Computed values

Cu-Al compound CuAl2 (#140), Mn_Cu defect
functional: r2SCAN
remark: not checked against measurements; it's magnetic in only some functionals
ΔEf relative to the most stable Mn site (Cu-rich limit set by E_f = 0 for a native defect): 0.77 eV
ΔEf relative to the most stable Mn site (Al-rich limit set by E_f = 0 for a native defect): 0.00 eV
formation energy above that of the most favorable Mn site, for chemical potentials at the middle of their allowed range: 0.10 eV

cobalt silicide CoSi (#198), Mn_Co defect
functional: r2SCAN
remark: not checked against measurements; it's magnetic in only some functionals
ΔEf relative to the most stable Mn site (Co-rich limit set by E_f = 0 for a native defect): 1.35 eV
ΔEf relative to the most stable Mn site (Si-rich limit set by E_f = 0 for a native defect): 0.00 eV
formation energy above that of the most favorable Mn site, for chemical potentials at the middle of their allowed range: 0.00 eV

molybdenum silicide MoSi2 (#139), Mn_Mo defect
functional: PBEsol
remark: not checked against measurements; it's magnetic in only some functionals
ΔEf relative to the most stable Mn site (Mo-rich limit set by E_f = 0 for a native defect): 2.61 eV
ΔEf relative to the most stable Mn site (Si-rich limit set by E_f = 0 for a native defect): 0.00 eV
formation energy above that of the most favorable Mn site, for chemical potentials at the middle of their allowed range: 0.00 eV